Computed values

formula	space group	case	theory	result
hexagonal LiPd	P-6m2, hexagonal	-	PET-OMAD-S (machine-learned potential)	VRH shear modulus G 40.73 GPa; E_Hill 106.5 GPa; c11 192.0 GPa; c12 90.41 GPa; c13 35.12 GPa; c33 145.7 GPa
trigonal GeSSe	P3m1, trigonal	-0.5% uniaxial strain along [0001]	HSE	computed bandgap energy 0.68 eV